DFT results

Calculations on BaRh3Cd2 (P6/mmm, no. 191) with r²SCAN-L (remark: doubtful: it includes the strain energy of another functional's geometry) yield a formation enthalpy of -0.15 eV atom⁻¹.
Calculations on Sr2TeBr2 (R-3m, no. 166) with SCAN+rVV10 yield a formation enthalpy of -2.30 eV atom⁻¹.
Calculations on PtAgSn6 (R-3) with vdW-DF3-opt2 yield a formation enthalpy of -0.10 eV atom⁻¹.
Calculations on MgMnAu2 (Fm-3m, no. 225) with r2SCAN yield a formation enthalpy of -0.48 eV atom⁻¹.
Calculations on Zr2Ta2NbRu (C2/m, no. 12) with PET-OMat-S (machine-learned potential) yield a formation enthalpy of -0.23 eV atom⁻¹.
With OFR2, we obtain for InB4Sb5 (Imm2, no. 44) (remark: doubtful: it includes the strain energy of another functional's geometry) a formation enthalpy of 0.33 eV atom⁻¹.
With r2SCAN, we obtain for CoNiMn2 (P-6m2, no. 187) (remark: doubtful: two programs disagree under PBEsol) a formation enthalpy of 0.37 eV atom⁻¹.
With HSE06, we obtain for Al5N2P2Bi (I-4m2, no. 119) (remark: doubtful: it includes the strain energy of another functional's geometry) a formation enthalpy of -0.52 eV atom⁻¹.
Calculations on SrCd2InGe (I4mm, no. 107) with BEEF-vdW yield a formation enthalpy of -0.28 eV atom⁻¹.
Calculations on Pb2Bi2S3Po2 (P-3m1, no. 164) with rVV10 yield a formation enthalpy of -0.45 eV atom⁻¹.
With LDA, we obtain for NbGaF3 (Pm-3m) a formation enthalpy of -1.80 eV atom⁻¹.
With PET-OMat-S (machine-learned potential), we obtain for ZrIr8 (I4/mmm, no. 139) a formation enthalpy of -0.23 eV atom⁻¹.
Calculations on MgIrRuNiC (Pmmm, no. 47) with HSE06 yield a formation enthalpy of -0.11 eV atom⁻¹.
Calculations on Ni2SiSe4 (Fd-3m, no. 227) with WC yield a formation enthalpy of -0.26 eV atom⁻¹.
With HSE06+D3(BJ), we obtain for Zr2Br5Cl (Amm2, no. 38) a formation enthalpy of -1.80 eV atom⁻¹.
With r2SCAN, we obtain for Al3PAs2 (I-4m2, no. 119) a formation enthalpy of -0.66 eV atom⁻¹.